Computed values

Calculations on a neutral Cu vacancy in ZrCu4Zn [F-43m] (24-atom cell, from the pure elements) with r²SCAN yield an E_form of 1.3 eV.
Calculations on a neutral O vacancy (site 2 of 6) in HfZr3O8 [Pmm2] (24-atom cell, chemical potentials of the pure elements) with MACE-MPA-0+D3(BJ) (machine-learned potential) yield an E_form of 5.9 eV.
Calculations on neutral interstitial Li in Ga5In3P8 [Amm2] (32-atom cell, chemical potentials of the pure elements) with HSE (remark: doubtful: it includes the strain energy of another functional's geometry) yield an E_form of 0.8 eV.
With GGA-PBEsol, we obtain for neutral interstitial H in YbSi3 [I4/mmm] (Yb-rich limit, 64-atom supercell) an E_form of 0.7 eV.